Calculated properties

We ran rVV10 on Mn3Al2Si in Cmmm (at the lattice parameters of Mn3Al2Ge) and found that its calculated Eg is 0.00 eV.
We ran r²SCAN on K3Ag3SbAs in R3m (pressure: 4.5 GPa) and found that its strong-absorption edge at α = 10 × 10⁴ cm⁻¹ is 1.823 eV, its power reflection coefficient at 589 nm is 40.47 %, its real refractive index (589 nm) is 4.259, its k (589 nm) is 0.980, its real refractive index (193 nm) is 1.124 and its k (193 nm) is 1.286.
When CdAlBSnO6 in R3 is calculated with GGA-PBEsol, the effective mass of electrons is 0.36 m_e.
When Ru2B3 in P63/mmc is calculated with WC, the density of states within about 0.2 eV of the Fermi energy is 0.204 states/eV per atom.
When TiSnTaS6 in P3m1 (at the lattice parameters of TiSnTaSe6) is calculated with rVV10, the density of states within about 0.2 eV of the Fermi energy is 0.477 states/eV per atom.
When Zn2Sb2O7 in C2/m (uniaxial strain ∥ [001]: +2.4%) is calculated with GW (G0W0 from HSE06), the calculated minimum vertical band gap is 4.497 eV.
We ran EAM (force field) on CoPd4Ni2Cu in P4mm (+2% (001) biaxial strain, out-of-plane dimension fixed) and found that its E_strained − E_unstrained is 10.78 meV per atom and its mean biaxial stress (tension positive) is 6.307 GPa.
We ran BEEF-vdW on Ti2CrIr2CuGa2 in P-4m2 (P-4m2 atomic arrangement with 67% mixed pairs) and found that its calculated Eg is 0.00 eV.
We ran GGA-PBEsol on Ti3Fe4Ga in P4/mmm and found that its power reflection coefficient at 589 nm is 60.74 % and its real refractive index (193 nm) is 1.044.
We ran r²SCAN on Ti3NbCo2 in P4/mmm and found that its lowest optical phonon frequency at Γ (imaginary shown as negative) is 101.7 cm⁻¹.
When Ba2LaSbO6 in Fm-3m is calculated with PBEsol+SOC, the calculated Eg is 4.14 eV.
We ran MS1 on SnGe2 in P6222 and found that its calculated Eg is 0.00 eV.
When Ti5Ru6Al in Immm is calculated with r2SCAN+rVV10, the formation energy per atom is -0.86 eV atom⁻¹.
When Nb3W5 in Im-3m is calculated with GGA-PBEsol, the compression modulus is 270 GPa.
When PtAg2Au2 in Cm is calculated with r²SCAN, the density of states within about 0.2 eV of the Fermi energy is 0.288 states/eV per atom.
We ran GGA-PBEsol on orthorhombic LaTaO4 (shear strain of +0.75% between the [001] and [100] directions) (remark: doubtful) and found that its direction-averaged hole mass mh (harmonic mean) is 2.327 m_e.